Computed values

Within r²SCAN, the gold/c-BN(110) interface is found to have an interfacial energy per unit area (γ_int) of 3.76 J m⁻².